DFT results

When the gas-phase dissociation TiCl(OMe)2 → Ti(OMe)2 + Cl is calculated with B2GP-PLYP-D3(BJ)//ωB97X-D3(BJ) (remark: not checked against measurements), the energy required to break the bond at T = 0 K is 4.90 eV.
We ran r²SCAN on an H atom (of a hydroxyl; nearest O at 1.002 and 1.70 Å; its O has Ga at 1.90 Å (which has 4 O), Ga at 2.06 Å (5 O)) at an O vacancy holding two H (charge +2; as one H on metal and a hydroxyl; the missing O was bonded to 1 Ga and 2 Zn; nearest metals Ga at 2.1 Å, Zn at 2.2 Å, Zn at 2.5 Å, Zn at 3.3 Å and Ga at 3.9 Å) in amorphous InGaZnO4 of low density (5.53 g/cm³) (remark: such values missed their lab check, which had only other elements; a learned potential made the glass) and found that its ²H C_Q is 0.188 MHz and its electric field gradient asymmetry parameter is 0.07.
We ran r²SCAN on an O atom (bonded to 1 Ga and 3 Zn; 2.72 Å from the defect) at an O vacancy holding one H (charge -1; as H on metal; the missing O was bonded to 2 Ga and 1 Zn; nearest metals Ga at 1.7 Å, Zn at 1.8 Å, Ga at 2.5 Å, Zn at 3.1 Å and Zn at 3.3 Å) in amorphous gallium-zinc oxide (1:5 Ga:Zn) (remark: such values missed their lab check; a learned potential made the glass; metals trap two of the electrons, and in HSE06 such forms are almost never as stable as charge +1; the sign means little, as η is near 1) and found that its ¹⁷O NMR quadrupolar coupling parameter C_Q is -2.38 MHz and its electric field gradient asymmetry parameter is 0.92.
When polar orthorhombic (Pca21) Hf0.5Zr0.5O2 with uncompensated vacancies on 1.56% of the O sites ((001) film at -2% biaxial strain, one quasi-random Hf16Zr16O63 cell) is calculated with r²SCAN+rVV10, the V/N_cation is 32.55 Å^3, the mean polar off-site displacement of the anion sublattice from fluorite is 0.309 Å and the (σ_xx + σ_yy)/2 with z along the plane normal, tensile positive is -10.1 GPa.
We ran HISS on a Ge dangling bond (backed by two Ge and one O) with added OH near the interface of HfO2 on Ge(001) (0.3 Å into the Ge from interface 2, the lower (001) face of Ge against HfO2) (remark: one site in one model; the site was built around H, so may be tight; a lower structure may be missing; the passivant also bonds to other atoms; includes a wider rearrangement of the stack; not checked against measurements) and found that its passivation reaction energy (negative if exothermic) exchanging atoms with O2 molecules and H2 molecules (Fermi level at mid-gap of Ge) is -3.67 eV and its passivation reaction energy ΔE_r (products minus reactants, H2O source, 1/2 H2 by-product, E_F at mid-gap of Ge) is -0.91 eV.
We ran transition-state theory on rev-vdW-DF2//r²SCAN+rVV10 on bis(cyclopentadienyl)dimethylhafnium adsorbed on a full inhibitor layer of ethanol (bound by EtOH → C2H5O* + ½ H2; 6.7 per nm²), less one molecule per cell, on clean (110) facet of W (1.48 nm² cell, gas at 10 Pa) (remark: not checked against measurements; the reference layer relaxed to a lower form; with estimated vibrations) and found that its log10 of the equilibrium fractional coverage of the molecular (non-dissociated) precursor state at 250 °C, ignoring its reactions is -9.4.
When [VOF(OH)2](aq) (tetrahedral, singlet) is calculated with B3LYP-D4/C-PCM with no outer waters, the V–F bond distance is 1.768 Å, the V–O(oxo) bond distance is 1.570 Å and the d(V–OH) is 1.756 Å.
When the reaction OH* + Hhfac → hfac* + H2O (Hhfac = hexafluoroacetylacetone (enol)) on methylated amorphous SiO2 (a model of SiOCH), with 2.8 Si-CH3 and 1.4 OH per nm² (1.45 nm² cell) is calculated with ωB97M-V//r²SCAN+rVV10 (remark: r2SCAN+rVV10 missed its lab check on barriers; one patch of a glass that a learned potential made; the slab may have a lower form), the activation barrier from the adsorbed state is 1.05 eV and the E_TS relative to the separated reactants is 0.17 eV.
We ran r²SCAN+rVV10 on a shorted capacitor of tetragonal (P4mm) PbTiO3 (001) between Ru-ended RuAl(001) electrodes (17 cation planes thick, ending in PbO, CsCl-type RuAl strained to fit the film, abrupt single-domain model) (remark: not checked against measurements) and found that its min. principal electrode strain for lattice matching to the film (tensile > 0) is -8.0 % and its max. principal electrode strain for lattice matching to the film (tensile > 0) is -8.0 %.
We ran ωB97M-V//ωB97X-D3(BJ) on gaseous SiH2I (name: iodosilyl radical) and found that its Si 3p character of the added electron's orbital in the geometry-optimised anion is 54 %, its Si 3s character of the added electron's orbital in the geometry-optimised anion is 20 %, its I 5p character of the added electron's orbital in the geometry-optimised anion is 18 %, its H 1s character of the added electron's orbital in the geometry-optimised anion is 8 % and its root-mean-square radius of the excess electron's orbital at the optimized anion geometry is 2.0 Å.
We ran HSE06 + Boltzmann transport with a constant relaxation time on Sb (Pm-3m) (r2SCAN structure) (remark: the same calculation in r2SCAN missed its lab check on Hall coefficients for a constant mean free path; without dispersion, so weakly bound layers or chains may lie too far apart; the lattice has imaginary phonons at 295 K in one or more functionals) and found that its ordinary Hall coefficient R_0 in the weak-field limit at 295 K (negative for electron-like carriers) is 0.248 ×10⁻¹⁰ m³/C.
We ran r²SCAN ΔSCF on r²SCAN+rVV10 geometries on a Cl atom (bonded to Mo, and to 3 Mo of the surface) of intact adsorbed MoO2Cl2 on uncovered (110) face of molybdenum (coverage 0.89 per nm²) (remark: its lab check passed, but had no case like this; partly dissociated, with a bond stretched by over 18%; at best metastable, as a reacted form is lower) and found that its E_B(Cl 2p3/2) (E_F = 0, calibrated to one experimental line) is 199.50 eV.